First-principles data

Cr$_2$RuV$_3$ (space group P4/mmm, #123)
functional: PET-OMat-S (machine-learned potential)
remark: without LO-TO splitting
highest Γ-point phonon frequency: 343 1/cm